Calculated properties

Formula; Space group; Method; Average Pb-site bond length (6 nearest neighbors) [Å]
Rb2PbSn2Se4; C2/m; HSE06; 3.106
Zn2SnPbTe4; C2/m, monoclinic; r2SCAN; 3.204
PbTeS4; P2/m, monoclinic; r²SCAN+D3(BJ); 2.698
MgPb2I6; C2/m; r²SCAN+rVV10; 3.223
Pb2Sb2Te3S2; Cm, monoclinic; r2SCAN; 3.136
AuScPbSe3; P21/m, monoclinic; r2SCAN; 3.143
PbGe2SeTe2; Cm, monoclinic; r2SCAN; 3.137
SrPbSCl2; P2/m; r²SCAN+rVV10; 2.948
PbGe6S2Se5; C2/m, monoclinic; PBEsol; 2.973
Pb2Sn4S3Te3; Pm, monoclinic; PBEsol; 3.089
Hg4PbSe2Te3; C2/m, monoclinic; PBEsol; 3.037